{"compound": "KCNS", "space_group": "Pbcm", "system": "(010) surface, 9.9 Å film", "method": "DFT-r2SCAN", "E_vac − E_VBM [eV]": 6.20}
{"compound": "AlGa3P3As(010) surface", "space_group": "Cm, #8", "system": "t_film = 5.9 Å", "method": "DFT-PBEsol", "E_vac − E_VBM [eV]": 5.39}
{"compound": "AgNaO(110) surface", "space_group": "F-43m, #216", "system": "t_film = 4.0 Å", "method": "PBE+D3(BJ)", "E_vac − E_VBM [eV]": 4.79}
{"compound": "Janus SnSSe", "system": "atomically thin sheet, thickness of 4 layers", "method": "DFT (LDA)", "remark": "doubtful", "E_vac − E_VBM [eV]": 5.76}